Crystal & Case & Functional & Closest-contact distance between adsorbate F and surface Ge atoms not bonded to each other [Å] & Largest change in C-F bond length on adsorption [Å] \\
\hline
Ge(100)-(2×1) with one H on each dimer atom and adsorbed CF$_4$ & molecular adsorbate, areal density 0.78 nm⁻² & r2SCAN+rVV10 & 3.53 & 0.004 \\